Calculated properties

According to TASK, V_O + H near the interface of a-SiO2 on a-InGaZnO4 (model 2) (5.7 Å into the amorphous SiO2 from interface 2) (remark: one site in one model; one charge is only metastable; the same calculation in HSE06 missed its lab check) has a trap energy ET − EV for the +1/0 transition, with respect to the a-InGaZnO4 valence band of 3.46 eV, a trap energy ET − EV for the +1/-1 transition, with respect to the a-InGaZnO4 valence band of 3.25 eV and a trap energy ET − EV for the 0/-1 transition, with respect to the a-InGaZnO4 valence band of 3.04 eV.
According to TASK, an O vacancy with added H near the interface of amorphous Al2O3 on amorphous InGaZnO4 (2.0 Å into the amorphous Al2O3 from interface 1) (remark: one site in one model; the passivant doesn't stay bonded at the defect; includes a wider rearrangement of the stack; its depth differs with its charge; the same calculation in HSE06 missed its lab check) has a trap energy ET − EV for the +3/+1 transition, with respect to the a-InGaZnO4 valence band of 2.30 eV.